First-principles data

Crystal & Symmetry & Theory & Remark & Energy of mixing from Mg3Ir2Ag and Cd3Ir2Ag in the P4/mmm structure [meV/atom] \\
\hline
MgCd5Ir4Ag2 & I4/mmm & revTPSS & doubtful: it includes the strain energy of another functional's geometry & -8.878 \\
tetragonal Mg$_{5}$CdIr$_{4}$Ag$_{2}$ & I4/mmm, no. 139 & rev-vdW-DF2 & doubtful: it includes the strain energy of another functional's geometry & 17.98 \\